DFT results

compound; symmetry; case; theory; theoretical smallest direct gap [eV]
(110) orthorhombic S4 Sn1 Ti1 surface; Imma; 7.5 Å thick layer; DFT-HSE06; 1.403
α-Hg2MoO4; C2/c; sheet, 1 layer; rev-vdW-DF2; 2.298